the reaction AlH(acac)* → Al(acac)* + H* on Ni(111), acac: acetylacetonate; harmonic transition-state theory on rev-vdW-DF2 (remark: this method missed its lab check on barriers); log10 of the reverse rate constant in s⁻¹ at 300 °C, per site at unit coverages 11.5